Simulation summary

DFT-PBEsol predicts that in-plane C diffusion along the coincidence interface between Ir(111) and Si-terminated 3C-SiC(111) (matched at 4:3 surface cells, rotated by 30°, SiC strained by 1.9% and 1.9%) (remark: the same calculation in r2SCAN missed its lab check; an idealized interface) has an energy of the substitutional C above the most stable state of C there of 1.20 eV and an energy of the interstitial C above the most stable state of C there of 0.00 eV.
DFT-r2SCAN predicts that diffusion of C along the Rh(111)–Ti(0001) coincidence boundary (matched at 16:13 surface cells, rotated by 13.9°, Ti strained by 1.6% and 1.6%) (remark: this method missed its lab check; an idealized interface; metastable, as the host can rebuild around the defect) has an energy of the substitutional C above the most stable state of C there of 1.41 eV.
r2SCAN+rVV10 gives C diffusion along the coincidence interface of Cu(111) with two sheets of 2H-MoS2 (matched at 19:12 surface cells, rotated by 6.6°, MoS2 strained by -0.2% and -0.2%) (remark: the same calculation in r2SCAN missed its lab check; an idealized interface) an energy of the substitutional C above the most stable state of C there of 0.43 eV and an energy of the interstitial C above the most stable state of C there of 0.00 eV.